DFT results

Within r2SCAN meta-GGA, AgPdP2O7 (C2) is found to have a B/G of 2.77, a longitudinal sound velocity v<sub>L</sub> of 5.92 km/s, a transverse wave speed c<sub>T</sub> of 2.92 km/s, a Debye velocity of 3.28 km/s, a Debye temperature (Θ<sub>D</sub>) of 426 K and a minimum lattice contribution to the thermal conductivity of 1.2 W/(m K).

Mn<sub>3</sub>TeO<sub>6</sub> (manganese orthotellurate) (R-3, #148) was studied in r2SCAN+U, where its B/G equals 2.53, its longitudinal sound velocity v<sub>L</sub> equals 6.12 km/s, its transverse wave speed c<sub>T</sub> equals 3.12 km/s, its Debye velocity equals 3.49 km/s, its Debye temperature (Θ<sub>D</sub>) equals 451 K and its minimum lattice contribution to the thermal conductivity equals 1.3 W/(m K).

Within r2SCAN meta-GGA, Ag3VO4 (C2/c) is found to have a B/G of 5.35, a longitudinal sound velocity v<sub>L</sub> of 3.75 km/s, a transverse wave speed c<sub>T</sub> of 1.45 km/s, a Debye velocity of 1.65 km/s, a Debye temperature (Θ<sub>D</sub>) of 201 K and a minimum lattice contribution to the thermal conductivity of 0.62 W/(m K).

Within r2SCAN+rVV10, PbRbPS<sub>4</sub> (P2<sub>1</sub>2<sub>1</sub>2<sub>1</sub>, #19) is found to have a B/G of 3.14, a longitudinal sound velocity v<sub>L</sub> of 2.66 km/s, a transverse wave speed c<sub>T</sub> of 1.26 km/s, a Debye velocity of 1.42 km/s, a Debye temperature (Θ<sub>D</sub>) of 141 K and a minimum lattice contribution to the thermal conductivity of 0.32 W/(m K).